VTi2C3 (No. 139) by PBEsol → ΔEf -0.78 eV atom⁻¹
B6O (R-3m) by PBE+D3 → electron effective mass m* 0.34 m_e
ZnMgSe2 (No. 166) by PBE0@PBE → calculated min. direct gap 2.236 eV
MoTiSi (No. 109) by PET-OMat-S (machine-learned potential) (remark: without LO-TO splitting) → highest phonon wavenumber at q = 0 (without LO–TO splitting) 394 1/cm
C15 Ni2La (No. 227) by r2SCAN → λep 0.375, electron mean free path at 300 K 4.838 nm
rock salt zirconium carbide (No. 225), at 8 GPa by PET-OMAD-S (machine-learned potential) (remark: without LO-TO splitting) → highest phonon wavenumber at q = 0 (without LO–TO splitting) 440 1/cm; vs experiment: ZrC (Fm-3m) at ambient pressure: zone-centre TO phonon = 13 THz, or 434 cm⁻¹ (zone-centre optical mode, TO and LO not distinguished)
ZrSiO4 (I41/amd) by WC → calculated min. direct gap 4.827 eV
Nb2TaN3 (No. 187) by r2SCAN → volume per atom 10.8 Å³ per atom